Calculations on cubic V₃AlC (Pm3̄m) with GGA-PBEsol yield a formation energy from the elements of -0.31 eV/atom. With r²SCAN, we obtain for In2P2O7 (P21/c) a formation energy from the elements of -2.13 eV/atom. Calculations on Cu3Au-type ZrIr₃ with r²SCAN yield a formation energy from the elements of -0.80 eV/atom. Calculations on cubic CaMg (Pm3̄m) with LDA yield a formation energy from the elements of -0.10 eV/atom. With r2SCAN+rVV10, we obtain for CsBaAs (Pnma) a formation energy from the elements of -1.02 eV/atom. Calculations on trigonal LiRu₂Ir (P3m1) with r²SCAN yield a formation energy from the elements of 0.01 eV/atom. Calculations on hexagonal Zr₃Nb₂AlSn₃ (P6₃/mcm) with r²SCAN yield a formation energy from the elements of -0.54 eV/atom. Calculations on tetragonal LaMgGeH (P4/nmm) with HSE yield a formation energy from the elements of -0.75 eV/atom. With r2SCAN+rVV10, we obtain for tetragonal YTe₅ (P4/nmm) a formation energy from the elements of -0.67 eV/atom. With GGA-PBE, we obtain for hexagonal Zr₃Mo₃As₂P (P6̄2m) a formation energy from the elements of -0.87 eV/atom. With r2SCAN+rVV10, we obtain for cubic KBaAs (F4̄3m) a formation energy from the elements of -0.97 eV/atom. Calculations on Hf6Ni16Si7 (Fm-3m) with r²SCAN yield a formation energy from the elements of -0.79 eV/atom. With r²SCAN, we obtain for tetragonal Au₃Cd₅ (I4/mcm) a formation energy from the elements of -0.21 eV/atom. With r²SCAN, we obtain for Ba2AcNb7O17 (P2/m) a formation energy from the elements of -3.00 eV/atom. With r2SCAN+rVV10, we obtain for trigonal Si₂HI (P3m1) a formation energy from the elements of -0.04 eV/atom. With r²SCAN, we obtain for monoclinic Li₃PS₄ (lithium thiophosphate) (Cm) a formation energy from the elements of -1.05 eV/atom. With LDA, we obtain for orthorhombic LiThCuP₂ (Pnma) a formation energy from the elements of -0.91 eV/atom. Calculations on trigonal LaThTaO₆ (P321) with r²SCAN yield a formation energy from the elements of -3.67 eV/atom. Calculations on SrSiH6 (R-3m) with rev-vdW-DF2 yield a formation energy from the elements of -0.24 eV/atom. With r²SCAN, we obtain for ThNiSi2 (Cmcm) a formation energy from the elements of -0.86 eV/atom. Calculations on orthorhombic Ca₂CuSi₃ (Imm2) with r²SCAN yield a formation energy from the elements of -0.47 eV/atom. With r2SCAN+rVV10, we obtain for orthorhombic Cs₂PdAuI₅ (Pmm2) a formation energy from the elements of -0.86 eV/atom. Calculations on Ac2PdTl4In4 (P4/mmm) with r²SCAN yield a formation energy from the elements of -0.44 eV/atom. With r²SCAN, we obtain for CaCu4Be (P-6m2) a formation energy from the elements of -0.08 eV/atom.